First-principles data

Task: estimate the LDA result for NiYb$_2$BaO$_5$ (space group Immm).
Answer: magnetic moment 0.30 μB per atom

Q: What does r2SCAN give for a CoY$_2$MgO$_6$(11-20) slab (space group R-3) (5.4 Å slab)?
A: The magnetic moment is 0.30 μB per atom.

Task: estimate the WC result for Cd$_7$Al$_5$Mn$_2$ (space group C2).
Answer: magnetic moment 0.34 μB per atom

Q: What does HSE06 give for MgLa2FeSe6 (space group R-3)?
A: The magnetic moment is 0.06 μB per atom.

Q: What does HSE06 give for SmRh2Ge2 (space group I4/mmm)?
A: The magnetic moment is 1.20 μB per atom.

Task: estimate the PBEsol result for a Fe$_2$MnB(100) slab (space group I-4) (8.3 Å slab) (remark: doubtful).
Answer: magnetic moment 0.58 μB per atom

Task: estimate the WC result for a 1T-NiLi$_2$O$_2$(0001) slab (9.9 Å slab).
Answer: magnetic moment 0.40 μB per atom

Task: estimate the r2SCAN result for the (11-20) surface of PdNi3 (space group R-3m) (5.1 Å film).
Answer: magnetic moment 0.68 μB per atom

Q: What does r²SCAN+rVV10 give for an isolated sheet of Co$_2$MnSe$_6$ (space group C2/m) (2 ML)?
A: The magnetic moment is 0.31 μB per atom.

Q: What does WC give for VBaF$_6$ (space group R-3)?
A: The magnetic moment is 0.12 μB per atom.

Task: estimate the r²SCAN+D3(BJ) result for an isolated sheet of Pt$_4$VS$_3$Se$_7$ (space group Cm) (thickness 1 layer).
Answer: magnetic moment 0.07 μB per atom

Task: estimate the EV93 result for infinite-layer FeCaO$_2$ (space group P4/mmm).
Answer: magnetic moment 1.00 μB per atom

Q: What does LDA give for Co$_4$FeSi$_3$ (space group Cmmm)?
A: The magnetic moment is 0.06 μB per atom.

Task: estimate the rVV10 result for an isolated sheet of FeNbS$_5$ (space group P2$_1$/m) (2 ML).
Answer: magnetic moment 0.21 μB per atom

Q: What does r2SCAN give for the (110) surface of Nb5Mo4Co (space group P4/mmm) (9.0 Å film)?
A: The magnetic moment is 0.16 μB per atom.

Task: estimate the r2SCAN result for a thin film exposing the (010) face of FeSr$_2$BaO$_5$ (~12 Å thick, indexed on the ordered crystal's axes, outermost O replaced by Se).
Answer: magnetic moment 0.53 μB per atom